First-principles data

- bare ZrN(100) following oxygen adsorption, 9.5 × 10¹⁴ cm⁻² O added, 0.84 nm² cell: r2SCAN+rVV10 (remark: a rebuilt layer, which a real surface needn't reach; from a provisional projection; the slab may be too thin) avg. ICOHP (Zr–N back bonds, intact), before modification, surface Zr binding 3 added O -3.58 eV, mean ICOHP of the intact Zr–N back bonds after modification, for surface Zr bonded to 3 added O -3.97 eV